Calculated properties

amorphous B56H44 at 1.771 g/cm³; r2SCAN+rVV10 (remark: a learned potential made the glass; the glass is under strong stress; this method failed its lab check; its conductivities tend to be low); Allen-Feldman thermal conductivity at 300 K 0.746 W/(m K); thermal diffusivity at 300 K 0.313 mm²/s
a-Se48Ge46In6; r2SCAN+rVV10 (remark: a learned potential made the glass; this method failed its lab check; its conductivities tend to be low); Allen-Feldman thermal conductivity at 300 K 0.216 W/(m K); thermal diffusivity at 300 K 0.144 mm²/s
a-Al2O3-SnO2-In2O3-Ga2O3 (26.7 mol% Al2O3, 15.3 mol% In2O3 and 10.7 mol% Ga2O3, balance SnO2); r2SCAN+rVV10 (remark: a learned potential made the glass; this method failed its lab check; its conductivities tend to be low); Allen-Feldman thermal conductivity at 300 K 0.803 W/(m K); thermal diffusivity at 300 K 0.330 mm²/s
a-Se87Te7As6; r2SCAN+rVV10 (remark: a learned potential made the glass; this method failed its lab check; its conductivities tend to be low); Allen-Feldman thermal conductivity at 300 K 0.127 W/(m K); thermal diffusivity at 300 K 0.101 mm²/s
a-ZnO-MgO-GeO2 (15 mol% MgO and 11 mol% GeO2, balance ZnO); r2SCAN+rVV10 (remark: a learned potential made the glass; this method failed its lab check; its conductivities tend to be low); Allen-Feldman thermal conductivity at 300 K 0.751 W/(m K); thermal diffusivity at 300 K 0.282 mm²/s
a-Te43As32Si25; r2SCAN+rVV10 (remark: a learned potential made the glass; this method failed its lab check; its conductivities tend to be low); Allen-Feldman thermal conductivity at 300 K 0.128 W/(m K); thermal diffusivity at 300 K 0.105 mm²/s
a-Sb54Te46; r2SCAN+rVV10 (remark: a learned potential made the glass; this method failed its lab check; its conductivities tend to be low); Allen-Feldman thermal conductivity at 300 K 0.171 W/(m K); thermal diffusivity at 300 K 0.146 mm²/s
amorphous SrO/Al2O3-doped SiO2 (16.2 mol% SrO and 8.1 mol% Al2O3); r2SCAN+rVV10 (remark: a learned potential made the glass; this method failed its lab check; its conductivities tend to be low); Allen-Feldman thermal conductivity at 300 K 0.824 W/(m K); thermal diffusivity at 300 K 0.463 mm²/s
a-In0.61Ga0.29Sn0.1O1.55; r2SCAN+rVV10 (remark: a learned potential made the glass; this method failed its lab check; its conductivities tend to be low); Allen-Feldman thermal conductivity at 300 K 0.765 W/(m K); thermal diffusivity at 300 K 0.307 mm²/s
a-Te42S39Ge19; r2SCAN+rVV10 (remark: a learned potential made the glass; the alloy has partly unmixed; this method failed its lab check; its conductivities tend to be low); Allen-Feldman thermal conductivity at 300 K 0.146 W/(m K); thermal diffusivity at 300 K 0.121 mm²/s
a-Al2O3-SiO2-K2O-SrO (25 mol% Al2O3, 17.9 mol% K2O and 7.1 mol% SrO, balance SiO2); r2SCAN+rVV10 (remark: a learned potential made the glass; the cells have voids; this method failed its lab check; its conductivities tend to be low); Allen-Feldman thermal conductivity at 300 K 0.731 W/(m K); thermal diffusivity at 300 K 0.403 mm²/s
amorphous Hf53Ti25Si22 oxide; r2SCAN+rVV10 (remark: a learned potential made the glass; this method failed its lab check; its conductivities tend to be low); Allen-Feldman thermal conductivity at 300 K 0.773 W/(m K); thermal diffusivity at 300 K 0.321 mm²/s
a-Al2O3-GeO2-SiO2-B2O3 (22.8 mol% GeO2, 14.6 mol% SiO2 and 6.5 mol% B2O3, balance Al2O3); r2SCAN+rVV10 (remark: a learned potential made the glass; this method failed its lab check; its conductivities tend to be low); Allen-Feldman thermal conductivity at 300 K 1.15 W/(m K); thermal diffusivity at 300 K 0.492 mm²/s
amorphous Hf44Zr35Y21 oxynitride with 8% N; r2SCAN+rVV10 (remark: a learned potential made the glass; this method failed its lab check; its conductivities tend to be low); Allen-Feldman thermal conductivity at 300 K 0.882 W/(m K); thermal diffusivity at 300 K 0.356 mm²/s
an amorphous solid of 81.5% SiO2, 18.5% Na2O by moles; r2SCAN+rVV10 (remark: a learned potential made the glass; this method failed its lab check; its conductivities tend to be low); Allen-Feldman thermal conductivity at 300 K 0.815 W/(m K); thermal diffusivity at 300 K 0.441 mm²/s
a-Ta2O5-SiO2-HfO2 (26.2 mol% HfO2 and 25 mol% Ta2O5, balance SiO2); r2SCAN+rVV10 (remark: a learned potential made the glass; this method failed its lab check; its conductivities tend to be low); Allen-Feldman thermal conductivity at 300 K 0.599 W/(m K); thermal diffusivity at 300 K 0.304 mm²/s
amorphous C65B29N6 at 2.743 g/cm³; r2SCAN+rVV10 (remark: a learned potential made the glass; this method failed its lab check; its conductivities tend to be low); Allen-Feldman thermal conductivity at 300 K 1.99 W/(m K); thermal diffusivity at 300 K 0.888 mm²/s
a-SiO2-Al2O3-P2O5 (20.3 mol% Al2O3 and 6.3 mol% P2O5, balance SiO2); r2SCAN+rVV10 (remark: a learned potential made the glass; this method failed its lab check; its conductivities tend to be low); Allen-Feldman thermal conductivity at 300 K 0.939 W/(m K); thermal diffusivity at 300 K 0.516 mm²/s
a-Al2O3-HfO2-SiO2 (29.9 mol% Al2O3 and 28.6 mol% SiO2, balance HfO2); r2SCAN+rVV10 (remark: a learned potential made the glass; this method failed its lab check; its conductivities tend to be low); Allen-Feldman thermal conductivity at 300 K 0.819 W/(m K); thermal diffusivity at 300 K 0.356 mm²/s
a-Se75As19Ge6; r2SCAN+rVV10 (remark: a learned potential made the glass; this method failed its lab check; its conductivities tend to be low); Allen-Feldman thermal conductivity at 300 K 0.143 W/(m K); thermal diffusivity at 300 K 0.109 mm²/s
a-Te41As37Sb22; r2SCAN+rVV10 (remark: a learned potential made the glass; this method failed its lab check; its conductivities tend to be low); Allen-Feldman thermal conductivity at 300 K 0.143 W/(m K); thermal diffusivity at 300 K 0.114 mm²/s
amorphous Ge24Ag9Te67; r2SCAN+rVV10 (remark: a learned potential made the glass; this method failed its lab check; its conductivities tend to be low); Allen-Feldman thermal conductivity at 300 K 0.149 W/(m K); thermal diffusivity at 300 K 0.118 mm²/s
amorphous Si oxynitride with 30% N; r2SCAN+rVV10 (remark: a learned potential made the glass; the cells have voids; this method failed its lab check; its conductivities tend to be low); Allen-Feldman thermal conductivity at 300 K 0.981 W/(m K); thermal diffusivity at 300 K 0.558 mm²/s
a-La2O3-ZrO2 (39.9 mol% La2O3, balance ZrO2); r2SCAN+rVV10 (remark: a learned potential made the glass; this method failed its lab check; its conductivities tend to be low); Allen-Feldman thermal conductivity at 300 K 0.778 W/(m K); thermal diffusivity at 300 K 0.351 mm²/s
amorphous Ti85Nb9Pb6 oxide; r2SCAN+rVV10 (remark: a learned potential made the glass; this method failed its lab check; its conductivities tend to be low); Allen-Feldman thermal conductivity at 300 K 1.08 W/(m K); thermal diffusivity at 300 K 0.421 mm²/s
a-SiO2-MgO-TiO2 (39 mol% MgO and 5 mol% TiO2, balance SiO2); r2SCAN+rVV10 (remark: a learned potential made the glass; this method failed its lab check; its conductivities tend to be low); Allen-Feldman thermal conductivity at 300 K 1.05 W/(m K); thermal diffusivity at 300 K 0.486 mm²/s
a-Al2O3-HfO2 (42.9 mol% Al2O3, balance HfO2); r2SCAN+rVV10 (remark: a learned potential made the glass; this method failed its lab check; its conductivities tend to be low); Allen-Feldman thermal conductivity at 300 K 0.970 W/(m K); thermal diffusivity at 300 K 0.384 mm²/s
a-Se55Te26Ge19; r2SCAN+rVV10 (remark: a learned potential made the glass; this method failed its lab check; its conductivities tend to be low); Allen-Feldman thermal conductivity at 300 K 0.127 W/(m K); thermal diffusivity at 300 K 0.104 mm²/s
a-As0.2Se0.8; r2SCAN+rVV10 (remark: a learned potential made the glass; this method failed its lab check; its conductivities tend to be low); Allen-Feldman thermal conductivity at 300 K 0.138 W/(m K); thermal diffusivity at 300 K 0.106 mm²/s
a-Te62As26In12; r2SCAN+rVV10 (remark: a learned potential made the glass; this method failed its lab check; its conductivities tend to be low); Allen-Feldman thermal conductivity at 300 K 0.135 W/(m K); thermal diffusivity at 300 K 0.113 mm²/s
a-In2O3-SnO2-WO3 (27.7 mol% SnO2 and 18.5 mol% WO3, balance In2O3); r2SCAN+rVV10 (remark: a learned potential made the glass; this method failed its lab check; its conductivities tend to be low); Allen-Feldman thermal conductivity at 300 K 0.762 W/(m K); thermal diffusivity at 300 K 0.308 mm²/s
a-In0.66Ga0.24Sn0.1O1.55; r2SCAN+rVV10 (remark: a learned potential made the glass; this method failed its lab check; its conductivities tend to be low); Allen-Feldman thermal conductivity at 300 K 0.813 W/(m K); thermal diffusivity at 300 K 0.321 mm²/s